WCl5 adsorbed on fluorinated rutile TiO2(110), with 5.2 terminal F and 5.2 bridging F per nm² (coverage 0.87 per nm², intact) was studied in r2SCAN+rVV10 (remark: a self-trapped state could be lower; the gap nearly closes, so it's sensitive to the cell and method; the surface is metastable, as it has a lower form), where its shortest W-F bond length between adsorbate and surface equals 2.01 Å and its largest change in W-Cl bond length on adsorption equals 0.051 Å.